Simulation summary

* YLuNb2O8 (space group C2, monoclinic): DFT-HSE06 highest Gamma-point phonon wavenumber of the calculated cell 831.6 1/cm, energy relative to the composition-weighted average of YNbO4 and LuNbO4 in their C2/c forms 0.759 meV per atom
* CaMg2Al2N4 (space group Cm, monoclinic): DFT-PBEsol bulk modulus B 133 GPa
* RuAuO3 (space group Pmmm): DFT-r2SCAN average volume per atom 12 Å³/atom
* MgScRh4 (space group F-43m, cubic), at the lattice parameters of MgLaRh4: DFT-HSE06 theoretical band gap 0.0 eV
* Nb2O2I3Br (space group P1, triclinic): r2SCAN+D3(BJ)-ATM (remark: doubtful) hole eff. mass (directional harmonic avg.) 2.560 m₀
* CaWF6 (space group P312): DFT-r2SCAN (remark: doubtful: differences from other cells or methods may come from unequal k-meshes, smearings or other settings) softest optical mode frequency at q = 0 (negative if unstable) 74.22 1/cm
* NaLiMg2I6 (space group Cm): DFT-PBEsol formation energy -1.3 eV atom⁻¹
* NbVTa2 (space group Fm-3m, cubic), at the lattice parameters of NbVMo2: DFT-r2SCAN room-temperature resistivity 17 uOhm cm